Within PBEsol + Landauer transport, Cl at the asymmetric 52.2° grain boundary (3 -4 0)/(2 -11 10) (Σ75) in fcc Cu (lowest configuration found in the search, areal density 8.34 solute atoms/nm²) (remark: the same calculation in r2SCAN missed its lab check on pure metals' clean boundaries; the solute changed the boundary's structure) is found to have an excess specific resistance relative to the clean boundary of 1.326 fΩ m², a RA of 1.52 fΩ m², an electron reflection coefficient R (mean) of 64.0 % and an area-normalised Landauer conductance, G/A of 0.4207 ×10¹⁵ S/m².
the gas-phase ion-pair formation e⁻ + TeMe(vinyl) → Te(vinyl)⁻ + CH3⁺ + e⁻ was studied in r2SCAN-D4//ωB97X-D3(BJ) (remark: not checked against measurements), where its thermochemical onset at 0 K equals 10.29 eV.
an O vacancy near the interface of amorphous HfO2 on monolayer WS2 (3.2 Å into the amorphous HfO2 from interface 1, total charge +1, reaction: H in the O vacancy → the vacancy + H on a nearby anion) was studied in r2SCAN+rVV10 + harmonic transition-state theory (remark: one path at one site in one model; only H's modes are counted; no tunnelling; not checked against measurements), where its forward-rate isotope ratio, H over D, at T = 125 °C equals 1.7 and its forward-rate isotope ratio, H over D, at T = 400 °C equals 1.5.
atomic chlorine on the bare Ir(111) surface (adsorbate loading of 0.98 per nm²) was studied in rev-vdW-DF2 (remark: the same calculation in r2SCAN+rVV10 missed its lab check), where its binding energy to the surface (negative if bound) equals -3.14 eV and its adsorption energy E_ads, with ½ E(Cl2) as the adsorbate reference equals -1.73 eV.
An O atom (bonded to 1 Ga and 2 Zn; to 1 In, 1 Ga and 2 Zn without the defect; 3.56 Å from the defect) at an O vacancy holding one H (charge -1; as H on metal; the missing O was bonded to 2 In, 1 Ga and 1 Zn; nearest metals Zn at 1.7 Å, Ga at 1.7 Å, In at 2.0 Å, In at 2.3 Å and Zn at 3.2 Å) in a-InGaZnO4 obtained at a quenching rate of 3 K ps⁻¹ was studied in LAK on r2SCAN geometries (remark: such values missed their lab check; a learned potential made the glass; it may ionize in a larger cell; metals trap two of the electrons, and in HSE06 such forms are almost never as stable as charge +1), where its ¹⁷O quadrupolar coupling constant C_Q equals 3.52 MHz.
Ge (Fd-3m) with P on 0.463% of the Ge sites (2.0×10²⁰ cm⁻³) (periodic array of neutral dopants, at the undoped r2SCAN lattice, no spin-orbit coupling, conduction band edge taken at L) was studied in LAK on r2SCAN geometries (remark: not checked against measurements), where its CBM-referenced Gamma-valley energy of the dopant-free host equals 0.032 eV, its change from undoped to doped in the band-edge-referenced energy of the conduction valley at k = 0 equals -0.060 eV, its undoped-host conduction valley offset from the CBM at 0.81 along Γ→X equals 0.301 eV and its doping-induced change in the Δ-valley energy (k = 0.81 ΓX) relative to the conduction band edge equals 0.004 eV.
Within RPBE on PBEsol geometries, substitutional Ta on the Mo site at the 1/2⟨111⟩ screw dislocation in cubic molybdenum in Im-3m, no. 229 (slip vector 1/2⟨111⟩, line sense along ⟨111⟩, one defect per 8.1 Å of dislocation length) (remark: the same calculation in r2SCAN missed its lab check in other metals; only the best place tried, as it's hardly bound or is repelled) is found to have a segregation energy to the dislocation, sign chosen so that positive means attraction of 0.01 eV.
An In atom (with a share of the trapped electrons; neighbours O at 2.11, 2.19, 2.30 and 2.46 Å; nearest metal In at 2.93 Å; 3.68 Å from the defect) at interstitial H (charge -1; as a hydroxyl; nearest metals Ga at 2.3 Å, In at 2.5 Å, In at 2.7 Å, In at 2.7 Å and In at 2.9 Å) in amorphous indium gallium oxide with an atomic In:Ga ratio of 1:1 was studied in HSE06 ΔSCF on r2SCAN geometries (remark: not checked against measurements; a learned potential made the glass; metals trap two of the electrons, and in HSE06 such forms are almost never as stable as charge +1; without the cell's charged background, about 0.2 eV higher per unit of positive charge), where its ΔBE(In 3d) relative to the In mean in the defect-free film equals -0.68 eV.